Q: What does perturbation theory (r2SCAN) give for Cd4Sb4AsP3 (C2) (temperature: 600, bands: hse06, carriers: electrons, doping: 19)?
A: The electronic permittivity, as AMSET was given it is 11.5.

Task: estimate the r2SCAN result for AgS$_{2}$Sc (I4$_{1}$/amd).
Answer: density 4.57 g/cm³, energy above competing phases 50 meV/atom and cohesive energy 4.58 eV/atom

Task: estimate the r2SCAN result for GaGe$_{3}$O$_{4}$Sc$_{4}$ (P$\bar{4}$2m).
Answer: volume 15.7 Å³ per atom

Task: estimate the r2SCAN result for CuLiS$_{2}$ (Pnnm).
Answer: computed band gap 0.76 eV

Q: What does r2SCAN give for AlNb$_{6}$Ta(103) surface (I4/mmm)?
A: The surface energy is 2.45 J/m².

Q: What does HSE06 give for TiOBrF (Cmcm)?
A: The computed band gap is 2.30 eV.

Q: What does r2SCAN give for CaH$_{6}$NaNi$_{2}$ (Fm$\bar{3}$m)?
A: The magnetic moment is 0.00 μB per atom.

Q: What does PBEsol give for Sc17Ti18N36 (I-4m2) (wavelength: 633, thickness: 10)?
A: The redness a* is 5, the yellowness b* is -6, the chroma C* is 8, the share of sunlight that a flat surface absorbs is 51 %, the transmittance of daylight through a film 10 nm thick is 63 % and the width of the hyperbolic range of photon energy is 0.00 eV.

Q: What does Boltzmann equation in r2SCAN, with Co's mass set to 27 give for Al$_{3}$CoO$_{6}$ (R3) (temperature: 300, grain: 20, mass of: Co, mass: 27.0)?
A: The mean lattice thermal conductivity at 300 K by the Boltzmann equation in r2SCAN, with one element's mass changed is 37.66 W/(m K), the lattice thermal conductivity in its best direction at 300 K by the Boltzmann equation in r2SCAN, with one element's mass changed is 39.58 W/(m K), the lattice thermal conductivity in its worst direction at 300 K by the Boltzmann equation in r2SCAN, with one element's mass changed is 36.70 W/(m K), the ratio of the best direction's lattice thermal conductivity to the worst's at 300 K by the Boltzmann equation in r2SCAN, with one element's mass changed is 1.08, the mean lattice thermal conductivity with one isotope of each element at 300 K by the Boltzmann equation in r2SCAN, with one element's mass changed is 37.71 W/(m K) and the mean width of the phonons, as a share of their frequency, at 300 K by the Boltzmann equation in r2SCAN, with one element's mass changed is 0.54 %.

Task: estimate the r2SCAN result for NOZr$_{3}$ (R$\bar{3}$).
Answer: magnetic moment 0.00 μB per atom

Task: estimate the HSE06 result for SrScHf4Pt4Cu2Sn5Sb (P3m1).
Answer: computed least direct gap 0.54 eV

Task: estimate the r2SCAN+rVV10 result for Al$_{3}$N$_{6}$Na (Pmn2$_{1}$).
Answer: magnetic moment 0.00 μB per atom

Task: estimate the Boltzmann equation in r2SCAN+U result for Ni2Cr2Ti2O9 (P-3c1) (temperature: 300) (remark: without scattering by spins).
Answer: mean lattice thermal conductivity at 300 K by the Boltzmann equation in r2SCAN+U 10.68 W/(m K), lattice thermal conductivity in r2SCAN+U at 300 K in the worst direction 10 W/(m K) and ratio of the best direction's lattice thermal conductivity to the worst's at 300 K by the Boltzmann equation in r2SCAN+U 1.10

Task: estimate the r2SCAN+U result for KNaNi$_{2}$O$_{4}$ (C2/m) (remark: without scattering by spins).
Answer: lattice thermal conductivity along a at 300 K by the Boltzmann equation in r2SCAN+U 8.26 W/(m K), lattice thermal conductivity along b at 300 K by the Boltzmann equation in r2SCAN+U 23.13 W/(m K), lattice thermal conductivity along c at 300 K by the Boltzmann equation in r2SCAN+U 5.41 W/(m K), lattice thermal conductivity in its best direction at 300 K by the Boltzmann equation in r2SCAN+U 23.13 W/(m K) and mean lattice thermal conductivity with one isotope of each element at 300 K by the Boltzmann equation in r2SCAN+U 12.52 W/(m K)

Task: estimate the r2SCAN+rVV10 result for ordered Ge$_{0.75}$Si$_{0.25}$S$_{2}$(101) surface (P$\bar{4}$).
Answer: surface energy 0.72 J/m²

Task: estimate the Boltzmann equation in the hybrid HSE06, with Al's mass set to 69.7 result for AlAsO$_{8}$Ti$_{2}$ (C222) (temperature: 300, mass of: Al, mass: 69.7).
Answer: mean lattice thermal conductivity at 300 K by the Boltzmann equation in HSE06, with one element's mass changed 16.42 W/(m K), lattice thermal conductivity in its best direction at 300 K by the Boltzmann equation in HSE06, with one element's mass changed 16.99 W/(m K), lattice thermal conductivity in its worst direction at 300 K by the Boltzmann equation in HSE06, with one element's mass changed 16.10 W/(m K), ratio of the best direction's lattice thermal conductivity to the worst's at 300 K by the Boltzmann equation in HSE06, with one element's mass changed 1.06, mean lattice thermal conductivity with one isotope of each element at 300 K by the Boltzmann equation in HSE06, with one element's mass changed 16.47 W/(m K) and mean width of the phonons, as a share of their frequency, at 300 K by the Boltzmann equation in HSE06, with one element's mass changed 1.32 %